Calculated properties

Task: estimate the r²SCAN result for Ga3InAs3P (No. 6).
Answer: mean distance between the phosphorus site and the 2 closest atoms 2.355 angstrom

Task: estimate the r²SCAN result for Au2RbCs3P2 (No. 6).
Answer: mean distance between the phosphorus site and the 2 closest atoms 2.401 angstrom